Simulation summary

[TASK on r2SCAN+rVV10 geometries] WZ AlN(0001) between (0001)-oriented ruthenium plates with no voltage across them, 8 cation planes thick, hcp Ru strained to fit the film, abrupt single-domain model, with 1/3 N removed for each outermost cation at its top interface (remark: not checked against measurements): difference between the polarities in the two interfaces' mean electron barrier (polarized up minus down) = -1.18 eV
[RPBE on r2SCAN+rVV10 geometries] ferroelectric o-phase (Pca21) ZrO2 (001) layer between two grounded Ti-terminated TiN (111) contacts, 8 cation planes thick, rock-salt TiN strained to fit the film, abrupt single-domain model, polarization counted from cubic fluorite, with 1/2 O added for each outermost cation at its top interface (remark: not checked against measurements; a band edge is near the Fermi level in r2SCAN+rVV10, so carriers may spill into the film; electrons in the film probably pin an interface's barrier): difference between the polarities in the two interfaces' mean electron barrier (polarized up minus down) = 0.20 eV
[PBEsol on r2SCAN+rVV10 geometries] a shorted capacitor of wurtzite Al0.67Sc0.33N (0001) between Ru(0001) electrodes, 8 cation planes thick, ordered alloy with zigzag chains of the rarer cation, hcp Ru strained to fit the film, abrupt single-domain model, with 1 N added for each outermost cation at its top interface (remark: not checked against measurements): difference between the polarities in the two interfaces' mean electron barrier (polarized up minus down) = -0.23 eV, energy difference between the polarities (polarized up minus down) = -2.53 J/m²
[r2SCAN+rVV10] Pt(111)/Pca2_1-Hf0.5Zr0.5O2(111)/Pt(111) junction in short circuit, 6 cation planes thick, ordered alloy, fcc Pt strained to fit the film, abrupt single-domain model, polarization counted from cubic fluorite, with Y in place of all the outermost cations and 1/2 O removed for each outermost cation at its top interface (remark: not checked against measurements; an electrode reconstructed): difference between the polarities in the two interfaces' mean electron barrier (polarized up minus down) = -0.36 eV, energy difference between the polarities (polarized up minus down) = -0.05 J/m², voltage on the top electrode that makes both polarities equally stable (to first order) = 0.09 V
[LDA on r2SCAN+rVV10 geometries] a shorted capacitor of wurtzite Al0.67Sc0.33N (0001) between Pt(111) electrodes, 8 cation planes thick, ordered alloy with zigzag chains of the rarer cation, fcc Pt strained to fit the film, abrupt single-domain model, with Mo in place of the metal of the electrode's first plane at its top interface (remark: not checked against measurements; an electrode reconstructed): difference between the polarities in the two interfaces' mean electron barrier (polarized up minus down) = 0.09 eV, energy difference between the polarities (polarized up minus down) = 2.43 J/m²
[r2SCAN+rVV10] ferroelectric o-phase (Pca21) Hf0.5Zr0.5O2 (001) layer between two grounded Ta-terminated TaN (111) contacts, 8 cation planes thick, ordered alloy, rock-salt TaN strained to fit the film, abrupt single-domain model, polarization counted from cubic fluorite, with 1/2 N added for each outermost cation at its top interface (remark: not checked against measurements; an electrode reconstructed): difference between the polarities in the two interfaces' mean electron barrier (polarized up minus down) = -0.41 eV, energy difference between the polarities (polarized up minus down) = 0.54 J/m², voltage on the top electrode that makes both polarities equally stable (to first order) = -0.46 V